Ag2 Cu2 La1 Mg1 (P-3m1, No. 164) was studied in r2SCAN+D3(BJ), where its electronic DOS in a window of about ±0.2 eV centered on the Fermi energy equals 0.377 states/eV per atom.